| crystal | space group | system | method | remark | computed energy gap [eV] | experiment |
|---|---|---|---|---|---|---|
| Gd2VAsO8 | Pmma | 2/2 superlattice | hybrid DFT (HSE06) | - | 4.98 | - |
| Ni2MnFe | P4/mmm | 1/1 superlattice | PBEsol+DMFT | not the ground state | 0.00 | - |
| La2VWN4 | Pmmm | 3/3 superlattice | hybrid DFT (HSE06) | - | 0.00 | - |
| HfSb2 | P4/nmm | - | hybrid DFT (HSE06) | - | 0.00 | - |
| AlB2-type CrB2 | - | - | HISS | - | 0.00 | band gap 0 eV (a metal, no gap) |
| SrNi2Ge | R-3m | - | rev-vdW-DF2 | - | 0.00 | - |
| BaSnN2 | I-42d | - | vdW-DF3-opt2 | - | 1.51 | - |
| CsRbCu2SSe | Amm2 | 1/1 superlattice | hybrid DFT (HSE06) | - | 2.66 | - |